According to optB88-vdW//rev-vdW-DF2, the reaction CH3O* + NH3* → CH3OH* + NH2* on N-terminated ε-TaN(10-11) (remark: not checked against measurements) has a ΔE_r (each adsorbed species calculated separately) of 0.58 eV. According to r2SCAN + spin-orbit coupling, hexagonal BaCuSb in P63/mmc (r2SCAN structure) (remark: without dispersion, so weakly bound layers or chains may lie too far apart; its Fermi surface is small, so slight doping could change this greatly; it has a gap, or nearly one, in some functional, so may be no metal) has a G/A (ballistic) across (0001) of 0.0148 ×10¹⁵ S/m², a G/A (ballistic) across (10-10) of 0.0248 ×10¹⁵ S/m², a G/A (ballistic) across (11-20) of 0.0249 ×10¹⁵ S/m² and a G/A (ballistic) across (10-11) of 0.0237 ×10¹⁵ S/m². According to harmonic transition-state theory on optB88-vdW//rev-vdW-DF2, the reaction TaH3(Cp)* → TaH2(Cp)* + H* on Si-terminated TaSi2(10-12) (remark: the same calculation in rev-vdW-DF2 missed its lab check on barriers; the surface itself rearranges) has a log10(k_1/s⁻¹), forward step, T = 200 °C of 10.3, a log10(k_1/s⁻¹), forward step, T = 300 °C of 10.8, a log10(k_1/s⁻¹), forward step, T = 400 °C of 11.2 and a log10 of the backward rate constant in site⁻¹ s⁻¹ at 300 °C and unit coverages of 5.6. According to RPBE//rev-vdW-DF2, CH2CO(a) → CH2C(a) + O(a) on the Ru(10-11) facet (remark: not checked against measurements) has a ΔE_r (each adsorbed species calculated separately) of -0.85 eV. At the RPBE//r2SCAN+rVV10 level, the ligand transfer F* + AlCl(CH3)2 → CH3* + AlFCl(CH3), which hands CH3 to a top Hf atom (originally bonded to 5 F and 3 O; already with 1 CH3 in place of as many F) on fluorinated m-HfO2(-111) with 18.3 F/nm² (1.31 nm² cell) (remark: not checked against measurements; a surface atom is also pulled from its site; the product has a lower form; the starting surface has a lower form; the surface is metastable, as it has a lower form) shows a ΔE (separated reactants → separated products) of -0.24 eV and an energy change on desorption of the gaseous product of 0.77 eV. According to optB88-vdW//rev-vdW-DF2, the reaction Mo(C6H6)(CO)3* → Mo(CO)3* + C6H6* on Mo(110) precovered with 11.4 O per nm² (1.75 nm² cell) (remark: the same calculation in rev-vdW-DF2 missed its lab check on clean surfaces' barriers; the layer has a lower arrangement that the search missed; the surface itself rearranges; the layer rearranges into a higher form than its reference, and a lower one may exist; only an estimate, as no saddle converged; the clean surface's cell may differ in width; the clean surface's value is doubtful) has a change in transition-state energy from the clean surface, with both energies relative to the gas of 4.63 eV. According to r2SCAN+rVV10, polar orthorhombic (Pca21) ZrO2 with Y on 6.25% of the cation sites and F on 3.12% of the anion sites (stress-free, one quasi-random Zr30Y2O62F2 cell, lowest unconstrained path found for polarization reversal in 32 formula units) has a volume per cation at the transition state of 34.32 Å³ and a calculated E_gap (at the transition state) of 4.62 eV. According to r2SCAN, an O atom (bonded to 3 In and 1 Ga at 1.98 to 2.58 Å) in amorphous oxide with a metal composition of In:Ga:Zn = 10:1:1 (defect-free, quenched sample 3) (remark: such values missed their lab check; a learned potential made the glass; the sign means little, as η is near 1) has an oxygen-17 quadrupolar coupling C_Q of 3.20 MHz and a η_Q of 0.96. According to RPBE//r2SCAN+rVV10, the reaction InI* + F* + HI(g) → InI2* + HF(g) at a top In atom (originally bonded to 3 O and 3 F) on fluorinated bixbyite In2O3(111), with 3.4 F per nm² (1.78 nm² cell) (remark: not checked against measurements; a state may be metastable) has a reaction energy of the ligand's uptake of -0.08 eV. According to HSE06, O at an interstitial site in amorphous In-Ga oxide (In:Ga = 1:2 at. ratio) (at a site where it rests at charge 0 as a peroxide ion, with O bonded to Ga at 1.97 Å, Ga at 1.99 Å, and O bonded to Ga at 2.13 Å, In at 2.23 Å) (remark: a learned potential made the glass; not checked against measurements, and a related check on crystals missed; a single hole may be bound too weakly; one site in one model) has a (0/−) charge transition level below the CBM of 0.48 eV, a (−/2−) charge transition level below the CBM of 1.51 eV, a (0/−) charge transition level above the VBM of 2.48 eV and a (−/2−) charge transition level above the VBM of 1.45 eV. According to binary-encounter-Bethe (BEB) theory on Hartree-Fock orbitals with an ωB97M-V threshold, gaseous CrO2Cl (name: chlorodioxochromium) (remark: not checked against measurements; its ionization threshold is unsure; Hartree-Fock's electronic state may differ from DFT's) has a σ_ion (total, electron impact, 100 eV) of 7.90 Å², a σ_ion (total, electron impact, 200 eV) of 6.79 Å², a σ_ion (total, electron impact, 500 eV) of 4.29 Å² and a σ_ion (total, electron impact, 1000 eV) of 2.68 Å². According to r2SCAN on HSE06 geometries, an antimony substitutional on aluminum (Sb_Al) in corundum (Al2O3) (charge -1, spin 1/2, about C3 symmetry, nucleus: Al with 6 O at 1.80 to 1.99 Å, 3.94 Å from the atom with the most spin, mean of 3 alike) (remark: the isotropic part lacks core polarization) has a ²⁷Al isotropic hyperfine coupling constant of 3.68 MHz and a ²⁷Al anisotropic hyperfine constant b (A∥ = a + 2b) of 0.49 MHz. At the r2SCAN level, a C vacancy in a stack of monoclinic HfO2(001) between TaC(001) electrodes (4.4 Å inside the electrode from interface 1, at a site bonded to 6 Ta, 7.5×10¹³ per cm²) (remark: one site in one model; only its sign was checked against measurements) shows a Δφ_bn (positive if EWF rises) of -0.01 eV. According to r2SCAN, a nitrogen substitutional on oxygen (N_O) in alpha-quartz SiO2 (in its lowest form at each charge) (remark: the supercell may bias an open shell's anisotropy; not checked against measurements) has a lowest eigenvalue of the elastic dipole tensor in charge state 0 (positive for lattice expansion) of -0.1 eV, an intermediate eigenvalue of the elastic dipole tensor in charge state 0 (positive for lattice expansion) of 0.3 eV and a largest principal value of the elastic dipole tensor in charge state 0 (positive for lattice expansion) of 1.9 eV. At the B3LYP-D4/C-PCM with no outer waters level, [Ta(H2P2O7)(OH)3(H2O)] dissolved in water (distorted octahedral, singlet, ligand bound by 2 phosphoryl O, protonated at phosphoryl O ×2; ligand, in any protonation state: pyrophosphate) shows a highest harmonic frequency of 3814 cm^-1. At the r2SCAN-D4//ωB97X-D3(BJ) level, homolytic cleavage of the C–S bond in gaseous CS (remark: not checked against measurements) shows a BDE(0 K) of 7.22 eV.